CaGeTe₂ (P4/mmm); DFT (PBEsol); C44: 14.89 GPa; polycrystalline Poisson's ratio ν (Hill average): 0.250; polycrystalline P-wave velocity: 3.977 km/s; shear sound speed (polycrystalline): 2.295 km/s; Debye temperature Θ_D from the average sound velocity: 247.5 K
Ti₃MoSi₂ (P3̄m1); PET-OMat-S (machine-learned potential); C44: 47.98 GPa; polycrystalline Poisson's ratio ν (Hill average): 0.330; polycrystalline P-wave velocity: 6.633 km/s; shear sound speed (polycrystalline): 3.342 km/s; Debye temperature Θ_D from the average sound velocity: 453.6 K